First-principles data

rev-vdW-DF2 run on NiCoGe2Si2 in R-3m, rhombohedral finished: calculated VBM–CBM gap = 0.00 eV